•Si≡Si_2O defect in the near-interface region of HfO2/SiO2 on (001)-oriented Si (structural model 2), 0.5 Å into the Si from interface 4, the lower (001) face of Si against SiO2, total charge 0, reaction: Si• + H2 → Si-H + H by HISS + transition-state theory with a kT/h prefactor (remark: one path at one site in one model; the released atom ends up bonded, not free; the same calculation in HSE06 missed its lab check) -> log10(k_forward [s⁻¹]), ZPE included, at 125 °C 0.3, log10(k_forward [s⁻¹]), ZPE included, at 400 °C 5.7, log10 k_−1 (k_−1 in s⁻¹, reverse step, ZPE-corrected) at 125 °C -2.7, log10 k_−1 (k_−1 in s⁻¹, reverse step, ZPE-corrected) at 400 °C 3.9
Si•(Si₂O) dangling bond near the SiO2/Si0.75Ge0.25(001) interface with the Si0.75Ge0.25 held to the Si in-plane lattice, 0.7 Å into the Si0.75Ge0.25 from interface 2, total charge 0, reaction: Si-H → bare Si + H on a nearby anion by RPBE + transition-state theory with a kT/h prefactor (remark: one path at one site in one model; the same calculation in HSE06 missed its lab check) -> log10(k_forward [s⁻¹]), ZPE included, at 125 °C -23.8, log10(k_forward [s⁻¹]), ZPE included, at 400 °C -8.6, log10 k_−1 (k_−1 in s⁻¹, reverse step, ZPE-corrected) at 125 °C 7.5, log10 k_−1 (k_−1 in s⁻¹, reverse step, ZPE-corrected) at 400 °C 10.0
a regular O atom near the interface of amorphous HfO2 on amorphous InGa3Zn2O8, 3.0 Å into the amorphous HfO2 from interface 2, total charge +1, reaction: O-H → H on another O, sought towards the channel's middle by HSE06 + transition-state theory with a kT/h prefactor (remark: one path at one site in one model; not checked against measurements) -> log10(k_forward [s⁻¹]), ZPE included, at 125 °C -3.2, log10(k_forward [s⁻¹]), ZPE included, at 400 °C 3.6, log10 k_−1 (k_−1 in s⁻¹, reverse step, ZPE-corrected) at 125 °C -1.7, log10 k_−1 (k_−1 in s⁻¹, reverse step, ZPE-corrected) at 400 °C 4.5
ordinary oxygen site in the vicinity of the interface of amorphous SiO2 on amorphous InGaZnO4, model #2, 2.3 Å into the amorphous InGaZnO4 from interface 1, total charge +1, reaction: O-H → H on another O, sought towards the channel's middle by r2SCAN + transition-state theory with a kT/h prefactor (remark: one path at one site in one model; not checked against measurements) -> log10(k_forward [s⁻¹]), ZPE included, at 125 °C -2.3, log10(k_forward [s⁻¹]), ZPE included, at 400 °C 4.1, log10 k_−1 (k_−1 in s⁻¹, reverse step, ZPE-corrected) at 125 °C 6.9, log10 k_−1 (k_−1 in s⁻¹, reverse step, ZPE-corrected) at 400 °C 9.6